Calculated properties

| Crystal | Space group | System | Theory | Remark | Density of states within about 0.4 eV of the Fermi energy [states/eV per atom] |
|---|---|---|---|---|---|
| BiIn7 | P-6m2 | Pb replacing In (Pb_{In}) (site 3 of 3), 14.3% Pb | PBE+D3 | doubtful: the k-mesh, or the interpolation on it, may be too coarse | 0.500 |